[V(NH2OH)(H2O)5]3+ cation in aqueous media, octahedral, triplet, ligand bound by 1 O on N, protonated at amine N; ligand, in any protonation state: hydroxylamine | B3LYP-D4/C-PCM with 12 explicit outer waters | mean bond length from V to the ligand's O on N 1.910 Å | mean V–O(water) bond distance 2.051 Å | number of hydrogen bonds donated to outer-sphere water molecules 12 | H-bond count with outer waters (solute as acceptor) 1